First-principles data

formula; system; method; largest harmonic wavenumber [cm-1]
[Ba(C₂H₄O₇P₂)(H₂O)₆]²⁻ anion in water; "distorted capped square antiprismatic, singlet, ligand bound by 3 phosphoryl O, protonated at alcohol O; ligand, in any protonation state: 1-hydroxyethane-1,1-diphosphonate"; B3LYP-D4/C-PCM with no outer waters; 3846
[PdCl₄]²⁻ anion in water; square-planar geometry, singlet state; B3LYP-D4/C-PCM with no outer waters; 292
aqueous [BF3(H2O)]; tetrahedral, singlet; B3LYP-D4/C-PCM with no outer waters; 3738
[TiOCl(H₂O)₄]⁺(aq); distorted octahedral, S = 0; B3LYP-D4/C-PCM with no outer waters; 3832